Calculated properties

Formula & Symmetry & System & Method & Remark & Semilocal ionisation energy [eV] & Semilocal electron affinity [eV] \\
\hline
hexagonal La$_3$ZnAlSeS$_6$(10$\bar{1}$0) & #173 & against: water & r²SCAN+rVV10 & - & 5.56 & 3.07 \\
rhombohedral perovskite BiAlO$_3$(02$\bar{2}$1) & - & - & r2SCAN & from the mean of two faces 0.9 eV apart & 6.18 & 2.74 \\
orthorhombic ZnSbO$_3$F(010) & #29 & - & r²SCAN+rVV10 & - & 8.66 & 7.62 \\
orthorhombic LaYO3 & Pnma & (100) surface & r2SCAN & about 0.3 eV more on a face of like energy & 5.74 & 0.77 \\